Ru(0001), with a quarter layer of O in hcp hollows (2×2), surface Ru atom (bonded to 9 Ru, and to O of the adsorbate; 1.2 Å below the adsorbate-free surface's top heavy atom) beside intact adsorbed CF3COOH, coverage 0.99 per nm² by RPBE ΔSCF on r2SCAN+rVV10 geometries (remark: its lab check passed, but had no case like this) -> binding energy of the Ru 3d5/2 photoemission line (zero at the Fermi level, calibrated using one measured line) 279.75 eV, Ru 3d5/2 binding energy shift relative to the substrate peak -0.25 eV